Formula  System  Method  Remark  Result
bare Pt(111)  N atom (in C6H14NSi; bonded to 2 C and Si) of reacted SiH3(NiPr2) (split into C6H14NSi (on Pt) and 3 × H (on Pt)), coverage 0.94 per nm²  RPBE ΔSCF on r2SCAN+rVV10 geometries  not checked against measurements; other products may be lower  ΔBE(N 1s) vs. N bonded to 2 C and Si in SiH3(NiPr2)(g) (adsorbate-free surface work function added) -0.20 eV
GaN with SiO2 films on its polar faces  N atom (bonded to 3 Ga at 1.93 to 1.98 Å and 1 Ge at 1.99 Å; bonded to the added Ge; 1.4 Å into the GaN from the interface at the Ga face (0001) of GaN) at a Ga dangling bond (backed by three N) with Ge in place of the Ga (charge 0; 0.4 Å into the GaN from the interface at the Ga face (0001) of GaN) in a stack  r2SCAN ΔSCF on HSE06 geometries  atoms' shifts narrowly missed their lab check; one small model of the interface  defect-induced shift in the N 1s binding energy of the same atom -0.05 eV
gaseous imidazole  N atom (bonded to 2 C), isolated molecule  all-electron r2SCAN ΔSCF on r2SCAN+rVV10 geometries  -  N 1s chemical shift referenced to the nitrogen atom bonded to 3 H in the free NH3 molecule -1.18 eV
hydroxylated monoclinic HfO2(001) surface (7.6 bridging OH/nm²)  N atom (in C4H12HfN2; bonded to 2 C and Hf) of the adsorbed product of the step O-H* + O-Hf(NMe2)3* → (O)2Hf(NMe2)2* + HNMe2 (earlier: Hf(NMe2)4 binds at O-H and loses NMe2 as HNMe2), adsorbate coverage of 0.95 per nm²  HSE06 ΔSCF on r2SCAN+rVV10 geometries  not checked against measurements; the product may have lower forms  N 1s binding energy shift relative to N bonded to 2 C and one Hf in gas-phase TDMAH -0.04 eV
(0001) face of wurtzite-structure ZnO after hydroxylation, carrying 5.6 OH bridges per nm²  N atom (in C4H13N2Si; bonded to 2 C and Si; one of 2 alike) of the adsorbed product of the step O-H* + SiH(NMe2)3 → O-SiH(NMe2)2* + HNMe2, adsorbate coverage of 0.92 per nm²  HSE06 ΔSCF on r2SCAN+rVV10 geometries  not checked against measurements; the slab has an unscreened polarization field; the product may have lower forms  N 1s CLS (ref.: N bonded to 2 C and Si in SiH(NMe2)3 gas) -1.43 eV
bare amorphous InGaZnO4 substrate  N atom (in C8H24N4Ta; bonded to 2 C and Ta; N-C 1.45 Å, N-Ta 2.05 Å) of the adsorbed product of the step Ta(NMe2)5 → Ta(NMe2)4* + NMe2*, adsorbate coverage of 0.86 per nm²  PBEsol ΔSCF on r2SCAN+rVV10 geometries  not checked against measurements; one small patch, and a learned potential made the glass; the product may have lower forms  N 1s BE shift, ref. N bonded to 2 C and Ta in gaseous Ta(NMe2)5, averaged over 5 such atoms 0.66 eV
(0001) face of beta-Si3N4 bearing 6.0 NH2 and 6.0 NH species per square nanometre  N atom (in BClH3N2; bonded to 2 H and N; donating an H bond to N) of the adsorbed product of the step N-BCl2* + N2H4 → N-BCl(NHNH2)* + HCl (earlier: BCl3 binds at N-H and loses Cl as HCl), adsorbate coverage of 0.67 per nm²  HSE06 ΔSCF on r2SCAN+rVV10 geometries  not checked against measurements; the product may have lower forms  chemical shift ΔEb of the nitrogen 1s binding energy relative to nitrogen bonded to 2 hydrogen atoms and to nitrogen in N2H4 vapour -2.44 eV
Al0.25Ga0.75N/GaN(0001) with the Al0.25Ga0.75N coherently strained to the substrate  N atom (bonded to 1 Al at 1.90 Å and 3 Ga at 1.94 to 1.98 Å; 3.2 Å from the defect's centre; 6.0 Å into the Al0.25Ga0.75N from the interface at the Ga face (0001) of GaN) at an N vacancy (charge +1; 6.1 Å into the Al0.25Ga0.75N from the interface at the Ga face (0001) of GaN) in a stack  PBEsol ΔSCF on HSE06 geometries  atoms' shifts narrowly missed their lab check; one small model of the interface; the alloy is an ordered stand-in; includes this model's interface dipole  shift in the nitrogen 1s core-electron binding energy from its mean inside the pristine GaN 0.26 eV; initial-state N 1s CLS vs. the mean line of the defect-free GaN interior 0.24 eV; contribution of final-state effects to the nitrogen 1s XPS peak shift from the mean position inside the GaN without the defect 0.02 eV
aluminum nitride (AlN)  complex of a Zr atom occupying an Al lattice site and a Be atom occupying an Al lattice site (Zr_Al–Be_Al), charge 0, atom: N with 1 Be at 1.84 Å, 2 Al at 1.87 Å and 1 Zr at 2.01 Å, 1.8 Å from the defect  r2SCAN ΔSCF  such values missed their lab check  N 1s core-level binding energy shift from the defect-free crystal -0.41 eV; initial-state contribution to the N 1s core-level shift relative to the perfect crystal -0.13 eV; core-hole screening component of the nitrogen 1s XPS chemical shift vs. the defect-free crystal -0.28 eV
pristine InP (110) facet  N atom (bonded to H and 2 Si, and to In of the surface) of intact adsorbed SiMe3(NHSiMe3), adsorbate coverage of 0.68 per nm²  PBEsol ΔSCF on r2SCAN+rVV10 geometries  not checked against measurements  N 1s binding energy shift referenced to N bonded to H and 2 Si in gaseous SiMe3(NHSiMe3) 0.31 eV
Si(111), with one CH3 on each top Si atom  N atom (in N2O; bonded to N, and to C of the surface) of reacted N2O (turned into CH3N2O (with CH3 from the slab, on Si)), coverage 0.87 per nm²  PBEsol ΔSCF on r2SCAN+rVV10 geometries  not checked against measurements; other products may be lower; less sure, as electrons probably drifted into a level that the hole pulls down  N 1s core-level shift (CLS) from N bonded to N in the free N2O molecule -5.00 eV
bare anatase TiO2(101)  N atom (bonded to H and 2 C, and to Ti of the surface) of intact adsorbed HNMe2, coverage 0.86 per nm²  HSE06 ΔSCF on r2SCAN+rVV10 geometries  not checked against measurements  N 1s core-level binding energy shift relative to N bonded to H and 2 C in HNMe2 vapor 0.65 eV